Within RPBE//rev-vdW-DF2, CH₃CO* dissociation into CH₃* and CO* on Mo(321) is found to have an E_TS − E_IS, with the adsorbed reactant as initial state of 1.12 eV.
the reaction Ru(tmm)(CO)3* → Ru(CO)3* + tmm* on Ru(0001) precovered with 1.9 tmm per nm² (1.59 nm² cell, tmm: trimethylenemethane) was studied in RPBE//rev-vdW-DF2 (remark: DFT didn't follow the whole path), where its E_TS − E_IS, with the adsorbed reactant as initial state equals 1.59 eV and its transition-state energy referenced to the vapour-phase reactant equals 1.44 eV.